Within DFT (r2SCAN), Sc_Al in alpha-AlF₃ in R-3c is found to have a nearest-neighbor Sc-F distance (charge state 0) of 1.99 Å, an off-centre displacement of the Sc atom at charge 0 of 0.00 Å, a nearest-neighbor Sc-F distance (charge state -1) of 2.07 Å and an off-centre displacement of the Sc atom at charge -1 of 0.00 Å.